crystal & space group & functional & result \\
\hline
MgRhPtGa & F-43m & r²SCAN & PDOS(E_F) of rhodium 4d orbitals per eV per atom of Rh 0.91; PDOS(E_F) of platinum 5d orbitals per eV per atom of Pt 0.38; PDOS(E_F) of gallium 4s orbitals per eV per atom of Ga 0.032; PDOS(E_F) of gallium 4p orbitals per eV per atom of Ga 0.39 \\
Tl3AmS3 & P2_1/m & r2SCAN+rVV10 & PDOS(E_F) of thallium 6s orbitals per eV per atom of Tl 0.006; PDOS(E_F) of thallium 6p orbitals per eV per atom of Tl 0.029; PDOS(E_F) of americium 6d orbitals per eV per atom of Am 0.039; PDOS(E_F) of americium 5f orbitals per eV per atom of Am 1.97; PDOS(E_F) of sulfur 3p orbitals per eV per atom of S 0.19 \\
Mg3Au4Ge & R-3m & r²SCAN & PDOS(E_F) of gold 5d orbitals per eV per atom of Au 0.060; PDOS(E_F) of germanium 4s orbitals per eV per atom of Ge 0.087; PDOS(E_F) of germanium 4p orbitals per eV per atom of Ge 0.46 \\
Zr4N3S & P63/mmc & r²SCAN & PDOS(E_F) of zirconium 4d orbitals per eV per atom of Zr 0.51; PDOS(E_F) of nitrogen 2p orbitals per eV per atom of N 0.087; PDOS(E_F) of sulfur 3p orbitals per eV per atom of S 0.083 \\
CeCuGe2 & Cmcm & r²SCAN & PDOS(E_F) of cerium 5d orbitals per eV per atom of Ce 0.32; PDOS(E_F) of cerium 4f orbitals per eV per atom of Ce 0.60; PDOS(E_F) of copper 3d orbitals per eV per atom of Cu 0.099; PDOS(E_F) of germanium 4s orbitals per eV per atom of Ge 0.046; PDOS(E_F) of germanium 4p orbitals per eV per atom of Ge 0.25 \\
CrNi15Sb4 & P4/mmm & r²SCAN & PDOS(E_F) of chromium 3d orbitals per eV per atom of Cr 1.77; PDOS(E_F) of nickel 3d orbitals per eV per atom of Ni 0.73; PDOS(E_F) of antimony 5s orbitals per eV per atom of Sb 0.018; PDOS(E_F) of antimony 5p orbitals per eV per atom of Sb 0.39 \\
Sr2IrO3 & Immm & r²SCAN & PDOS(E_F) of strontium 4d orbitals per eV per atom of Sr 0.027; PDOS(E_F) of iridium 5d orbitals per eV per atom of Ir 0.97; PDOS(E_F) of oxygen 2p orbitals per eV per atom of O 0.14 \\
Ca2Ni3Si2 & C2/m & r²SCAN & PDOS(E_F) of calcium 3d orbitals per eV per atom of Ca 0.30; PDOS(E_F) of nickel 3d orbitals per eV per atom of Ni 0.51; PDOS(E_F) of silicon 3p orbitals per eV per atom of Si 0.46 \\
PrCr2Al20 & Fd-3m & r²SCAN & PDOS(E_F) of praseodymium 5d orbitals per eV per atom of Pr 0.56; PDOS(E_F) of chromium 3d orbitals per eV per atom of Cr 0.91; PDOS(E_F) of aluminum 3p orbitals per eV per atom of Al 0.23 \\
Fe3Rh12Cu & P4/mmm & r²SCAN & PDOS(E_F) of iron 3d orbitals per eV per atom of Fe 0.41; PDOS(E_F) of rhodium 4d orbitals per eV per atom of Rh 0.92; PDOS(E_F) of copper 3d orbitals per eV per atom of Cu 0.35 \\
YRh2Al5 & Immm & r²SCAN & PDOS(E_F) of yttrium 4d orbitals per eV per atom of Y 0.57; PDOS(E_F) of rhodium 4d orbitals per eV per atom of Rh 0.44; PDOS(E_F) of aluminum 3p orbitals per eV per atom of Al 0.34 \\
ScPt5Sb & P4/mmm & r²SCAN & PDOS(E_F) of scandium 3d orbitals per eV per atom of Sc 0.043; PDOS(E_F) of platinum 5d orbitals per eV per atom of Pt 0.096; PDOS(E_F) of antimony 5s orbitals per eV per atom of Sb 0.008; PDOS(E_F) of antimony 5p orbitals per eV per atom of Sb 0.15 \\
Yb2AlSi2 & P4/mbm & r²SCAN & PDOS(E_F) of ytterbium 5d orbitals per eV per atom of Yb 0.41; PDOS(E_F) of ytterbium 4f orbitals per eV per atom of Yb 1.49; PDOS(E_F) of aluminum 3p orbitals per eV per atom of Al 0.17; PDOS(E_F) of silicon 3p orbitals per eV per atom of Si 0.27 \\
Sr3In4Al2 & C2/m & r²SCAN & PDOS(E_F) of strontium 4d orbitals per eV per atom of Sr 0.34; PDOS(E_F) of indium 5s orbitals per eV per atom of In 0.022; PDOS(E_F) of indium 5p orbitals per eV per atom of In 0.33; PDOS(E_F) of aluminum 3p orbitals per eV per atom of Al 0.21 \\
BaSr2Pd9 & R-3m & r²SCAN & PDOS(E_F) of barium 5d orbitals per eV per atom of Ba 0.22; PDOS(E_F) of strontium 4d orbitals per eV per atom of Sr 0.12; PDOS(E_F) of palladium 4d orbitals per eV per atom of Pd 0.98 \\
Cr5As & C2/m & r²SCAN & PDOS(E_F) of chromium 3d orbitals per eV per atom of Cr 0.27; PDOS(E_F) of arsenic 4s orbitals per eV per atom of As 0.043; PDOS(E_F) of arsenic 4p orbitals per eV per atom of As 0.17 \\